Calculated properties

When the gas-phase insertion SnCl4 + SiF2 → Sn(SiClF2)Cl3 is calculated with ωB97M-V//ωB97X-D3(BJ), the Eckart tunneling correction factor for the highest transition state at 100 °C is 1, the Eckart tunneling correction factor for the highest transition state at 200 °C is 1, the Eckart tunneling correction factor for the highest transition state at 300 °C is 1 and the Eckart tunneling correction factor for the highest transition state at 400 °C is 1.

When the protonolysis reaction SiH4(g) + HI(g) → SiH3I(g) + H2(g) is calculated with ωB97M-V//ωB97X-D3(BJ), the Eckart tunneling correction factor for the highest transition state at 100 °C is 1.6, the Eckart tunneling correction factor for the highest transition state at 200 °C is 1.3, the Eckart tunneling correction factor for the highest transition state at 300 °C is 1.2 and the Eckart tunneling correction factor for the highest transition state at 400 °C is 1.1.

When the gas-phase reaction HfCp2Cl2 + Si(OH)(CH3)(OSiH3)2 → Hf(OSi(CH3)(OSiH3)2)CpCl2 + CpH (second reactant: a molecular model of a silanol beside a methyl; surface modeled: a low-k organosilicate) is calculated with ωB97M-V//ωB97X-D3(BJ), the Eckart tunneling correction factor for the highest transition state at 100 °C is 2.9, the Eckart tunneling correction factor for the highest transition state at 200 °C is 1.9, the Eckart tunneling correction factor for the highest transition state at 300 °C is 1.5 and the Eckart tunneling correction factor for the highest transition state at 400 °C is 1.4.

We ran ωB97M-V//ωB97X-D3(BJ) on the gas-phase reaction Al(CH3CH(CH3)O)(CH3)2 + cyclo[OSiH2OSiH2OSiH2] → Al(OSiH2OSiH2OSiH2OCH(CH3)2)(CH3)2 (second reactant: a molecular model of a siloxane ring of three Si; surface modeled: silica) and found that its Eckart tunneling correction factor for the highest transition state at 100 °C is 1, its Eckart tunneling correction factor for the highest transition state at 200 °C is 1, its Eckart tunneling correction factor for the highest transition state at 300 °C is 1 and its Eckart tunneling correction factor for the highest transition state at 400 °C is 1.

We ran ωB97M-V//ωB97X-D3(BJ) on the gas-phase reaction Hf(CH3O)3Cp + SiH3NHSiH3 → Hf(N(SiH3)2)(CH3O)2Cp + CH3OH (second reactant: a molecular model of an imide bridge; surface modeled: silicon nitride) and found that its Eckart tunneling correction factor for the highest transition state at 100 °C is 1, its Eckart tunneling correction factor for the highest transition state at 200 °C is 1, its Eckart tunneling correction factor for the highest transition state at 300 °C is 1 and its Eckart tunneling correction factor for the highest transition state at 400 °C is 1.

We ran ωB97M-V//ωB97X-D3(BJ) on the gas-phase reaction HF + Si(OSiH3)3 → H + SiF(OSiH3)3 (second reactant: a molecular model of an E′ centre, which is a threefold Si with an unpaired electron; surface modeled: silica) and found that its Eckart tunneling correction factor for the highest transition state at 100 °C is 1.1, its Eckart tunneling correction factor for the highest transition state at 200 °C is 1.1, its Eckart tunneling correction factor for the highest transition state at 300 °C is 1 and its Eckart tunneling correction factor for the highest transition state at 400 °C is 1.

We ran ωB97M-V//ωB97X-D3(BJ) on the gas-phase addition MoOCl3 + NH3 → Mo(NH2)(OH)Cl3 and found that its Eckart tunneling correction factor for the highest transition state at 100 °C is 5.8, its Eckart tunneling correction factor for the highest transition state at 200 °C is 2.7, its Eckart tunneling correction factor for the highest transition state at 300 °C is 1.9 and its Eckart tunneling correction factor for the highest transition state at 400 °C is 1.6.

When the gas-phase reaction HCl + Si(OH)3(Si(OH)3) → SiH(OH)3 + SiCl(OH)3 (second reactant: a molecular model of an oxygen vacancy, which is an Si-Si bond; surface modeled: silica) is calculated with ωB97M-V//ωB97X-D3(BJ), the Eckart tunneling correction factor for the highest transition state at 100 °C is 1.8, the Eckart tunneling correction factor for the highest transition state at 200 °C is 1.4, the Eckart tunneling correction factor for the highest transition state at 300 °C is 1.3 and the Eckart tunneling correction factor for the highest transition state at 400 °C is 1.2.

We ran ωB97M-V//ωB97X-D3(BJ) on the gas-phase reaction of CoCl2 with HCl giving the oxidative-addition product CoHCl3 (remark: spin-contaminated) and found that its Eckart tunneling factor at the highest transition state (100 °C, doublet path) is 1, its Eckart tunneling factor at the highest transition state (200 °C, doublet path) is 1, its Eckart tunneling factor at the highest transition state (300 °C, doublet path) is 1 and its Eckart tunneling factor at the highest transition state (400 °C, doublet path) is 1.

When the gas-phase abstraction PtCl2(CO)2 + H → PtCl(CO)2 + HCl is calculated with ωB97M-V//ωB97X-D3(BJ), the Eckart tunneling correction factor for the highest transition state at 100 °C is 1, the Eckart tunneling correction factor for the highest transition state at 200 °C is 1, the Eckart tunneling correction factor for the highest transition state at 300 °C is 1 and the Eckart tunneling correction factor for the highest transition state at 400 °C is 1.

We ran ωB97M-V//ωB97X-D3(BJ) on the gas-phase oxidative addition Ir(C2H4)Cp + CH3CH2I → Ir(C2H4)(C2H5)CpI and found that its Eckart tunneling correction factor for the highest transition state at 100 °C is 1.1, its Eckart tunneling correction factor for the highest transition state at 200 °C is 1.1, its Eckart tunneling correction factor for the highest transition state at 300 °C is 1.1 and its Eckart tunneling correction factor for the highest transition state at 400 °C is 1.

We ran ωB97M-V//ωB97X-D3(BJ) on the gas-phase abstraction Ru(cymene)(tmm) + OH → Ru(cyclo[C(CH(CH2)(CH3))CHCHC(CH3)CHCH])(tmm) + H2O (cymene: p-cymene, tmm: trimethylenemethane) and found that its Eckart tunneling correction factor for the highest transition state at 100 °C is 1, its Eckart tunneling correction factor for the highest transition state at 200 °C is 1, its Eckart tunneling correction factor for the highest transition state at 300 °C is 1 and its Eckart tunneling correction factor for the highest transition state at 400 °C is 1.

We ran ωB97M-V//ωB97X-D3(BJ) on the vapor-phase conversion of VOCl3 and Al(CH3)3 into VO(CH3)Cl2 and Al(CH3)2Cl by exchange of ligands and found that its Eckart tunneling correction factor for the highest transition state at 100 °C is 1, its Eckart tunneling correction factor for the highest transition state at 200 °C is 1, its Eckart tunneling correction factor for the highest transition state at 300 °C is 1 and its Eckart tunneling correction factor for the highest transition state at 400 °C is 1.

When the gas-phase oxidative addition Ir(acac)(CO) + CH3CH2I → Ir(C2H5)(acac)I(CO) (acac: acetylacetonate) is calculated with ωB97M-V//ωB97X-D3(BJ), the Eckart tunneling correction factor for the highest transition state at 100 °C is 1, the Eckart tunneling correction factor for the highest transition state at 200 °C is 1, the Eckart tunneling correction factor for the highest transition state at 300 °C is 1 and the Eckart tunneling correction factor for the highest transition state at 400 °C is 1.

We ran ωB97M-V//ωB97X-D3(BJ) on the vapor-phase conversion of WCl6 and Al(C2H5)3 into W(C2H5)Cl5 and Al(C2H5)2Cl by exchange of ligands and found that its Eckart tunneling correction factor for the highest transition state at 100 °C is 1, its Eckart tunneling correction factor for the highest transition state at 200 °C is 1, its Eckart tunneling correction factor for the highest transition state at 300 °C is 1 and its Eckart tunneling correction factor for the highest transition state at 400 °C is 1.

When the gas-phase protolysis Ir(MeCp)(chd) + CH3OH → Ir(CH3O)(chd) + MeCpH (MeCpH: 1-methylcyclopentadiene, chd: 1,3-cyclohexadiene) is calculated with ωB97M-V//ωB97X-D3(BJ), the Eckart tunneling correction factor for the highest transition state at 100 °C is 1, the Eckart tunneling correction factor for the highest transition state at 200 °C is 1, the Eckart tunneling correction factor for the highest transition state at 300 °C is 1 and the Eckart tunneling correction factor for the highest transition state at 400 °C is 1.

We ran ωB97M-V//ωB97X-D3(BJ) on the gas-phase ligand exchange Rh(MeCp)(chd) + AlH3 → RhH(chd) + AlH2(MeCp) (chd: 1,3-cyclohexadiene) and found that its Eckart tunneling correction factor for the highest transition state at 100 °C is 1, its Eckart tunneling correction factor for the highest transition state at 200 °C is 1, its Eckart tunneling correction factor for the highest transition state at 300 °C is 1 and its Eckart tunneling correction factor for the highest transition state at 400 °C is 1.

When the reaction of TaF5 with Si2Cl6 to form Ta(SiCl3)F4 and SiCl3F in the gas phase is calculated with ωB97M-V//ωB97X-D3(BJ), the Eckart tunneling correction factor for the highest transition state at 100 °C is 1, the Eckart tunneling correction factor for the highest transition state at 200 °C is 1, the Eckart tunneling correction factor for the highest transition state at 300 °C is 1 and the Eckart tunneling correction factor for the highest transition state at 400 °C is 1.

When the reaction of TaCl5 with SiH4 to form Ta(SiH3)Cl4 and HCl in the gas phase is calculated with ωB97M-V//ωB97X-D3(BJ), the Eckart tunneling correction factor for the highest transition state at 100 °C is 1, the Eckart tunneling correction factor for the highest transition state at 200 °C is 1, the Eckart tunneling correction factor for the highest transition state at 300 °C is 1 and the Eckart tunneling correction factor for the highest transition state at 400 °C is 1.

We ran ωB97M-V//ωB97X-D3(BJ) on the gas-phase addition OsO4 + Si2H6 → OsO2(SiH3O)2 and found that its Eckart tunneling correction factor for the highest transition state at 100 °C is 1.1, its Eckart tunneling correction factor for the highest transition state at 200 °C is 1.1, its Eckart tunneling correction factor for the highest transition state at 300 °C is 1.1 and its Eckart tunneling correction factor for the highest transition state at 400 °C is 1.

When the gas-phase reaction WCl5 + Si(OCH3)(OSiH3)3 → W(OSi(OSiH3)3)Cl4 + CH3Cl (second reactant: a molecular model of a methoxy group; surface modeled: silica) is calculated with ωB97M-V//ωB97X-D3(BJ), the Eckart tunneling correction factor for the highest transition state at 100 °C is 1.5, the Eckart tunneling correction factor for the highest transition state at 200 °C is 1.3, the Eckart tunneling correction factor for the highest transition state at 300 °C is 1.2 and the Eckart tunneling correction factor for the highest transition state at 400 °C is 1.1.

When the gas-phase ligand exchange TiI4 + BCl3 → TiClI3 + BCl2I is calculated with ωB97M-V//ωB97X-D3(BJ), the Eckart tunneling correction factor for the highest transition state at 100 °C is 1, the Eckart tunneling correction factor for the highest transition state at 200 °C is 1, the Eckart tunneling correction factor for the highest transition state at 300 °C is 1 and the Eckart tunneling correction factor for the highest transition state at 400 °C is 1.

When IrH(CO)4 + CH3 → Ir(CO)4 + CH4 (abstraction, gas phase) is calculated with ωB97M-V//ωB97X-D3(BJ), the Eckart tunneling correction factor for the highest transition state at 100 °C is 1, the Eckart tunneling correction factor for the highest transition state at 200 °C is 1, the Eckart tunneling correction factor for the highest transition state at 300 °C is 1 and the Eckart tunneling correction factor for the highest transition state at 400 °C is 1.

When the gas-phase reaction SiCl(CH3)3 + cyclo[CH2SiH2CH2SiH2] → Si(CH3)3(CH2SiH2CH2SiH2Cl) (second reactant: a molecular model of a carbosilane ring of two Si; surface modeled: a low-k organosilicate) is calculated with ωB97M-V//ωB97X-D3(BJ) (remark: another of the model's groups binds in the highest saddle, which may lie too low), the Eckart tunneling correction factor for the highest transition state at 100 °C is 1, the Eckart tunneling correction factor for the highest transition state at 200 °C is 1, the Eckart tunneling correction factor for the highest transition state at 300 °C is 1 and the Eckart tunneling correction factor for the highest transition state at 400 °C is 1.